First-principles data

Bi₁₂SiO₂₀ (I23); r2SCANh; formation enthalpy -1.4 eV atom⁻¹